DFT results

formula & experiment & method & remark & result \\
\hline
trigonal La2O3 (01-11)/monoclinic ZrSe3 (001) & - & r2SCAN+rVV10 & - & interfacial work of separation 0.35 J m-2; minimum atom–atom distance between film and substrate 2.96 Å; interfacial dipole -0.12 eV \\
tetragonal TaAs (103)/cubic SiGe (110) & - & r2SCAN+rVV10 & - & minimum atom–atom distance between film and substrate 2.38 Å; interfacial dipole -0.13 eV \\
tetragonal MoO2 (100)/rhombohedral CuInO2 (11-20) Schottky contact & - & r2SCAN+rVV10 with HSE06 band edges & this method failed a lab check: a barrier's change between two metals on one substrate & n-type barrier height 0.66 eV; p-type barrier height 1.02 eV \\
Ni3Mn gate electrode on HfSiO4 & - & r2SCAN meta-GGA & a learned potential made the glass; this method failed a lab check: effective work function on HfO₂ & EWF 4.624 eV \\
Zr3Mo on amorphous ZrO2 & - & r2SCAN with HSE06 band edges & a learned potential made the glass; doubtful & p-type barrier height 4.108 eV \\
R-3 MgPdF6(01-12) on R-3c LaAlO3(0001) & - & r2SCAN+rVV10 with HSE06 band edges & - & valence band offset (MgPdF6 relative to LaAlO3) -1.87 eV; conduction band offset (MgPdF6 relative to LaAlO3) -2.88 eV \\
film of tetragonal CuInSe2 (110) on cubic Ge (110) & the interface of Ge with CuInSe2: valence band offset = 0.48 eV (in size, amorphous Ge on fractured CuInSe2, staggered gaps, photoemission), conduction band offset = 0.25 eV (Ge's edge is the higher, amorphous Ge on fractured CuInSe2, staggered gaps, photoemission) & r2SCAN+rVV10 with HSE06 band edges & - & valence band offset (CuInSe2 relative to Ge) -0.81 eV; conduction band offset (CuInSe2 relative to Ge) -0.74 eV \\
P-4m2 AlInP2(100) [zincblende (110)] on Cm ScAl3N4(010) [wurtzite (11-20)] & - & r2SCAN+rVV10 with HSE06 band edges & - & valence band offset (AlInP2 relative to ScAl3N4) 1.85 eV; conduction band offset (AlInP2 relative to ScAl3N4) -1.00 eV \\
NbRh3 deposited on 4H-SiC (000-1) & - & r2SCAN meta-GGA & - & interface energy E_int 1.02 J m-2 \\
YB12 deposited on ZnO (10-10) & - & r2SCAN with HSE06 band edges & this method failed its lab check & n-type barrier height -0.29 eV; p-type barrier height 2.79 eV \\
SrxCa1−xHfO3 (x = 0.5)/SrHfO3, strained to BaTiO3 (001) & - & a dielectric-dependent hybrid+SOC & - & valence band offset (Sr0.5Ca0.5HfO3 relative to SrHfO3) 0.020 eV; theoretical bandgap of Sr0.5Ca0.5HfO3 6.445 eV; theoretical bandgap of SrHfO3 6.316 eV \\
F-43m InSb(110) on Pnnm PtO2(110) & - & r2SCAN+rVV10 with HSE06 band edges & - & valence band offset (InSb relative to PtO2) 1.12 eV; conduction band offset (InSb relative to PtO2) -0.91 eV \\
crystalline Ta3V gate electrode on HfSiO4 & - & r2SCAN with HSE06 band edges & a learned potential made the glass; doubtful & p-type barrier height 4.446 eV \\
Cd(0001) on Ni2B(101) (CuAl2 structure) & - & r2SCAN+rVV10 & - & interfacial work of separation 2.35 J m-2; W_adh (upper limit 2 × metal surface energy) 0.92 J m-2; wetting angle θ 0 deg; interface spacing 1.99 Å \\
tetragonal TiH2 (101)/trigonal PtSe2 (0001) & - & r2SCAN+rVV10 & - & interfacial work of separation 0.84 J m-2; minimum atom–atom distance between film and substrate 2.43 Å; work function of TiH2 minus that of PtSe2 -0.79 eV \\
film of orthorhombic GeF2 (100) on tetragonal Cu2ZnGeS4 (001) & - & r2SCAN+rVV10 with HSE06 band edges & - & valence band offset (GeF2 relative to Cu2ZnGeS4) -2.10 eV; conduction band offset (GeF2 relative to Cu2ZnGeS4) 1.38 eV \\
NiW gate electrode on Al2O3 & - & r2SCAN with HSE06 band edges & a learned potential made the glass; doubtful & p-type barrier height 4.171 eV \\
AlxGa1−xN (x = 0.1875)/GaN, strained to Al0.0625Ga0.9375N (0001) & - & HSE06+SOC & - & conduction band offset (GaN relative to Al0.1875Ga0.8125N) -0.207 eV; theoretical bandgap of Al0.1875Ga0.8125N 3.585 eV; theoretical bandgap of GaN 3.231 eV \\
ScRh on InAlAs2(110) & - & r2SCAN meta-GGA & - & interface energy E_int 0.35 J m-2 \\
NiAs deposited on GaN (0001) & - & r2SCAN meta-GGA & - & interface energy E_int 1.54 J m-2 \\
rhombohedral Bi (01-12)/rhombohedral Ga2O3 (0001) & - & r2SCAN+rVV10 & this method failed a lab check: work of separation & interfacial work of separation 0.61 J m-2 \\
hexagonal Co (0001)/tetragonal TaO2 (100) & - & r2SCAN+rVV10 & - & interfacial work of separation 1.95 J m-2; minimum atom–atom distance between film and substrate 1.98 Å; work function of Co minus that of TaO2 0.49 eV \\
cubic CoSi2 (110)/orthorhombic GdAlO3 (001) & - & r2SCAN+rVV10 & - & minimum atom–atom distance between film and substrate 1.75 Å; interfacial dipole 1.72 eV \\
Zn (0001)/ZnAl2O4 (001) interface & - & r2SCAN+rVV10 with HSE06 band edges & - & n-type barrier height 2.50 eV \\